1. otherwise adsorbate-free AlN(10-10), reaction Zn(C2H5)2(g) + NH2* → NH(ZnC2H5)* + C2H6(g) (exchange with a surface group; the two bonds swap partners) at a surface Al atom, with H bound to one N next to the site, in a cell of 1.23 nm²: HSE06-D3(BJ)//r2SCAN+rVV10 (remark: not checked against measurements; a barrierless path may exist; a higher saddle may lie on the way; a lower path may exist; the saddle covers only a later part of the step) activation barrier (from the start of the path) 1.09 eV, transition-state energy (relative to the separated reactants) -2.09 eV, overall barrier (largest rise from any state to a later one, desorption included) 1.26 eV
2. hydroxylated rutile SnO2(110) at terminal and bridging OH coverages of 4.7 and 4.7 per nm², reaction OH* + HCOOH → O2CH* + H2O (surface group's replacement), 1.29 nm² supercell: HSE06-D3(BJ)//r2SCAN+rVV10 (remark: not checked against measurements; sensitive to the slab's thickness) activation barrier (from the adsorbed state) 1.17 eV, transition-state energy (relative to the separated reactants) 0.38 eV, reverse barrier (from the adsorbed products) 1.14 eV